gaseous SiCl3(OSiMe3), name: trichloro(trimethylsiloxy)silane by ωB97X-D3(BJ) → largest Cl-Si-O angle (at the central atom) 111 degrees
gaseous SiCl3(OPh), name: trichloro(phenoxy)silane by ωB97X-D3(BJ) → largest angle subtended at Si by Cl and O 111 degrees
gaseous SiCl3(OtBu)⁻, doublet, anion of: (tert-butoxy)trichlorosilane by ωB97X-D3(BJ) → largest angle subtended at Si by Cl and O 101 degrees
gaseous SiCl3(OSiH3)⁻, doublet, anion of: trichloro(siloxy)silane by ωB97X-D3(BJ) → largest Cl-Si-O angle (at the central atom) 104 degrees